LaPdAg2 (R3m) by SevenNet-l3i5 (machine-learned potential) → formation energy -0.43 eV/atom
Ba4B2O6BrCl (P3m1) by optB88-vdW (remark: doubtful: it includes the strain energy of another functional's geometry) → formation energy -3.06 eV/atom
TlSbTeO6 (P312) by rev-vdW-DF2 (remark: doubtful: it includes the strain energy of another functional's geometry) → formation energy -1.24 eV/atom
Rb2PdF2Cl2 (Pmm2) by PET-MAD-S 1.6 (machine-learned potential) → formation energy -2.01 eV/atom